DFT results

## clean Ge(100)-p(2×2) buckled-dimer surface after addition of 9.4 Cl atoms per nm², recoil ejection of GeCl3 from the surface, GeCl3 recoiling as a unit along the outward normal, bound to the surface by 1 Ge–Ge bond, its Ge initially 1.39 Å below the uppermost atom, 1.28 nm² supercell at 0 K
r2SCAN molecular dynamics results
remark: not checked against measurements
estimated outward kinetic energy Ek retained by GeCl3 after ejection by a recoil of 2.931 eV: 0.25 eV
estimated outward kinetic energy Ek retained by GeCl3 after ejection by a recoil of 3.309 eV: 0.60 eV